Computed values

Formula & Space group & Functional & Shear modulus (VRH average) [GPa] & VRH-averaged elastic modulus E [GPa] & Polycrystalline Poisson's ratio ν (Hill average) & Aggregate compressional wave velocity VP [km s⁻¹] & Polycrystalline transverse sound velocity [km s⁻¹] & Debye temperature (elastic) [K] \\
\hline
Fe₂CoPd₂Ni & Amm2, #38 & PET-OMat-S (machine-learned potential) & 73.57 & 190.6 & 0.295 & 5.146 & 2.774 & 394.1 \\